First-principles data

[transition-state theory on rev-vdW-DF2//r²SCAN+rVV10] amorphous SiO2 with 4.1 OH per nm², reaction [C3H8Si]H* + RuO4 → [C3H8Si]ORuO2(OH)* at a full inhibitor layer of (dimethylamino)trimethylsilane (bound by SiMe3(NMe2) + H* → SiC3H9* + C2H7N; 2.8 per nm²), less one molecule per cell,, 1.45 nm² cell, gas at 10 Pa (remark: not checked against measurements; one patch of a glass that a learned potential made; the slab has a lower form; with estimated vibrations): Arrhenius activation energy of the reaction from the adsorbed state at 250 °C = 1.19 eV, base-10 logarithm of the unimolecular rate constant from the adsorbed state in s⁻¹ at 250 °C = 0.1, log10 of the rate constant of the reverse reaction in s⁻¹ at 250 °C = 0.1, log10 of the reaction probability per impingement at T = 250 °C = -13.2
[r²SCAN] amorphous InGaZnO4 of low density (5.53 g/cm³), Ga atom (bonded to 4 O; 2.38 Å from the defect) at an O vacancy holding two H (charge +2; as one H on metal and a hydroxyl; the missing O was bonded to 1 Ga and 2 Zn; nearest metals Ga at 2.1 Å, Zn at 2.2 Å, Zn at 2.5 Å, Zn at 3.3 Å and Ga at 3.9 Å) (remark: such values missed their lab check; a learned potential made the glass; the sign means little, as η is near 1): ⁷¹Ga quadrupolar coupling constant C_Q = 11.2 MHz, asymmetry ηQ of the quadrupole coupling tensor = 0.90
[GGA-PBEsol] In_1 on Cu(111), unreacted with the surface (remark: the same calculation in r2SCAN+rVV10 missed its lab check): single-atom adsorption strength relative to the gas-phase atom (higher = more strongly bound) = 2.91 eV
[r²SCAN+rVV10] amorphous Al2O3 surface with 7.2 OH groups per nm² after Ru(tmm)(CO)3 reacts with O-H* to form O-Ru(CO)3(tmm·H)*, H2 adsorbed, 1.11 nm² cell (remark: one patch of a glass that a learned potential made; the precursor's own reaction is doubtful; the slab has a lower form): change in surface dipole moment per simulation cell upon adsorption (positive when its positive end faces outward) = 0.02 e Å, ZPE correction to E_ads = 0.06 eV, ΔS_ads (harmonic, 250 °C, 1 bar) = -78 J/(mol K)
[HSE06 ΔSCF on r²SCAN+rVV10 geometries] Si(100)-(2×1) with two Cl atoms per dimer, one at each end, F atom (bonded to Si of the surface; F-surface Si 1.58 Å; one of 2 alike) of reacted NF3 (split into N (on Si) and 3 × F (on Si)), coverage 0.85 per nm² (remark: other products may be lower): F 1s binding energy (referenced to the vacuum level of the adsorbate-free surface, calibrated to one measured line) = 691.75 eV
[rev-vdW-DF2] BH2F on Mo(110): minimum adsorbate–surface B–Mo distance = 2.30 Å, minimum adsorbate–surface H–Mo distance = 1.91 Å, minimum adsorbate–surface F–Mo distance = 2.50 Å, maximum B-H bond length within the adsorbate = 1.31 Å, d(B–F) in the adsorbate = 1.41 Å
[r²SCAN] B-Ta2O5, Ag(i): net atomic charge of Ag from Bader analysis, defect charge state +5 = 1.55 e, net atomic charge of Ag from Bader analysis, defect charge state +4 = 1.38 e, net atomic charge of Ag from Bader analysis, defect charge state +2 = 0.99 e, net atomic charge of Ag from Bader analysis, defect charge state +1 = 0.68 e
[HSE06 on r²SCAN geometries] amorphous In-Ga-Zn-O (In:Ga:Zn = 4:1:1), In atom (bonded to 5 O; 3.20 Å from the defect) at interstitial H (charge +1; as a hydroxyl; nearest metals In at 2.6 Å, In at 2.6 Å, In at 2.7 Å, In at 3.2 Å and In at 3.5 Å) (remark: such values missed their lab check, which had only other elements; a learned potential made the glass; the structure isn't a minimum in HSE06): nuclear quadrupole interaction constant C_Q(¹¹⁵In) = 285 MHz
[rev-vdW-DF2] O–P bond scission of PO* to O* + P* over the Ni/Si termination of NiSi(111) (remark: this method missed its lab check; no saddle, as the path falls straight to the products): peak energy of the proposed reaction pathway with respect to the adsorbed reactant = 0.25 eV
[rev-vdW-DF2] cleavage of hydrogen from surface-bound CH3C(CH)OH, with CH3C(CH)O and H both staying adsorbed, on RuAl(100) terminated by aluminum (remark: this method missed its lab check): ETS − EIS, with the adsorbed reactant as initial state = 0.38 eV
[B3LYP-D4/C-PCM] second intermediate in the aqueous cleavage of the Si-Ge bond of Si(OSiH3)3-GeH3 (a cluster model of SiGe under its native oxide) by OH⁻, 3 further explicit waters, etchant at 1 mol/L, associative path; at this point: with the bond broken and a new group on the center: distance between the central Si and the leaving Ge = 4.428 Å
[ωB97M-V//ωB97X-D3(BJ)] gas-phase dissociative ionization e⁻ + Ga(OiPr)2 → Ga(OiPr) + OiPr⁺ (rearranged) + 2 e⁻ (remark: not checked against measurements): thermodynamic energy threshold E_thr at 0 K = 7.07 eV
[LC-ωPBE-D3(BJ)/SMD//B3LYP-D4] the aqueous oxidation of the Si-H bond of Si(BH3⁻)(SiH3)(OH)-H (a cluster model of silicon with boron) by HO2⁻, 3 further explicit waters, etchant at 1 mol/L, multistep oxidation (remark: this method missed its lab check; continuum solvation is poor at so high a charge): G(reactant complex) − G(separated reactants) at 25 °C = 19.5 kJ mol⁻¹, Gibbs free energy of the first transition state (Si-O bond formation) relative to the separated reactants at 25 °C = 46.1 kJ mol⁻¹, ΔGIM relative to the sum of the isolated reactants (adduct intermediate, T = 25 °C) = 42.9 kJ mol⁻¹, G_rel of TS2 (H–O formation + Si–H scission + O–O scission + H transfer, 25 °C, zero at isolated reactants) = 116.7 kJ mol⁻¹, relative free energy of the product complex (PC) at 25 °C, with the sum of the isolated reactants set to zero = -422.0 kJ mol⁻¹
[BEEF-vdW on rescaled rev-vdW-DF2 geometries] N in place of one Ti atom 4.5 Å below the Ti(0001) surface, N relaxes off the site (remark: the same calculation in rev-vdW-DF2 missed its lab check on pure metals; magnetic, but relaxed without spin): reaction energy of N-for-Ti substitution by NH3 gas, with 3/2 H2(g) and solid Ti as by-products = -0.23 eV
[r²SCAN-D4//ωB97X-D3(BJ)] the gas-phase ion-pair formation e⁻ + CoH(CO)3 → CoH(CO)2⁻ + CO⁺ + e⁻ (remark: not checked against measurements; the double hybrid and the other functionals disagree): thermodynamic energy threshold E_thr at 0 K = 14.03 eV
[RPBE//rev-vdW-DF2] the reaction Ni(CH3CH(CH2)CH3)Cl* → NiCl* + CH3CH(CH2)CH3* on Al/Ni-terminated NiAl(110): ETS − EIS, with the adsorbed reactant as initial state = 0.88 eV
[B3LYP-D4/C-PCM] the third transition state in the aqueous cleavage of the Si-N bond of SiCl(OH)2-NHSiH3 (a cluster model of nitride with leftover Cl) by HF, 3 further explicit waters, etchant at 1 mol/L, associative path; at this point: Si-N breaks: distance between the central Si and the leaving N = 2.417 Å, magnitude of the imaginary frequency ν‡ = 179 cm^-1
[ωB97M-V//ωB97X-D3(BJ)] the gas-phase dissociation InCl2⁻ → InCl + Cl⁻ (remark: not checked against measurements): E_diss at 0 K = 1.59 eV
[r²SCAN+rVV10] freestanding 1T-SnSe2 monolayer with one Ti adatom: q at EF = E_VBM + Eg/2 = 1 e
[r²SCAN] 3C-SiC (F-43m) at a substitutional Ga doping level of 4.5×10²⁰/cm³ (0.926% of C sites), periodic array of neutral dopants, at the undoped r2SCAN lattice, no spin-orbit coupling (remark: not checked against measurements): doping-induced energy shift of the lowest sublevel of the split minority-spin conduction band minimum = -0.031 eV, spectral weight of the lowest level of the split conduction band edge (minority spin) = 33 %, doping-induced shift of the second-lowest level of the split conduction band edge (minority spin) = 0.035 eV, CBM spectral weight in the second lowest of its split levels (minority spin) = 66 %
[r²SCAN+rVV10] AlMe2Cl adsorbed on AlN(0001), with three F for every four top Al atoms, coverage 1.00 per nm², intact (remark: the slab has an unscreened polarization field; at best metastable, as a reacted form is lower in r2SCAN+rVV10; a bond of the surface opens): shortest Cl-Al bond length between adsorbate and surface = 2.27 Å, shortest C-Al bond length between adsorbate and surface = 2.10 Å, shortest Al-F bond length between adsorbate and surface = 1.77 Å, largest Al-Cl bond length change, adsorbed minus free molecule = 0.151 Å, largest Al-C bond length change, adsorbed minus free molecule = 0.061 Å, largest C-H bond length change, adsorbed minus free molecule = 0.013 Å
[rev-vdW-DF2] O–P bond scission of PO* to O* + P* over the Co/Si termination of CoSi(100): O-P separation at the saddle point for the dissociating bond = 2.53 Å, abs(ν_imag) at the TS, rigid slab = 112 cm^-1, net charge on the adsorbate at the saddle point (Bader partitioning) = -1.40 e, ZPE correction to Ea,fwd = -0.02 eV
[r²SCAN ΔSCF on r²SCAN+rVV10 geometries] Ru(0001), with a quarter layer of O in hcp hollows (2×2), F atom (bonded to Ru of the surface) of adsorbed atomic F, coverage 0.99 per nm² (remark: not checked against measurements): F 1s BE shift (after adding the work function of the surface without adsorbates, reference: F attached to H in HF vapor) = -7.12 eV, ΔBE_initial(F 1s) vs. F bonded to H in HF(g), with Φ of the adsorbate-free surface added = -1.21 eV, electronic relaxation part of the work-function-corrected fluorine 1s XPS shift vs. F attached to H in HF vapour (Φ of the adsorbate-free surface added) = -5.91 eV
[r²SCAN] rutile SnO2 in P4_2/mnm, Au(Sn), charge +1: O Bader charge averaged over 6 atoms located 2.0 Å from the center of the defect = -1.06 e, Sn Bader charge averaged over 2 atoms located 3.2 Å from the center of the defect = 2.58 e, O Bader charge averaged over 4 atoms located 3.6 Å from the center of the defect = -1.28 e, Sn Bader charge averaged over 3 atoms located 3.7 Å from the center of the defect = 2.58 e, O Bader charge averaged over 2 atoms located 4.6 Å from the center of the defect = -1.27 e